First-principles data

DFT (r2SCAN) run on Ni4GeSi3 (P21/m), dilute S impurity (remark: it replaces Ge; with a chemical potential of 0.0 eV for the replaced atom) finished: solution enthalpy referenced to the pure solute element = 0.50 eV